Simulation summary

Calculations on a shorted capacitor of polar (Pca21) Hf0.5Zr0.5O2 (001) between O-ended RuO2(100) electrodes (8 cation planes thick, ordered alloy, rutile RuO2 strained to fit the film, abrupt single-domain model, polarization counted from cubic fluorite, with 1/2 H added for each outermost cation at its top interface, polarized toward the top interface, at the interface that the polarization points toward) with r2SCAN+rVV10 (remark: not checked against measurements; an electrode reconstructed; the film reconstructed here) yield an areal density of O-H bonds of 2.5 per nm², a shortest length of O-H bonds of 0.98 Å and a mean length of O-H bonds of 0.99 Å.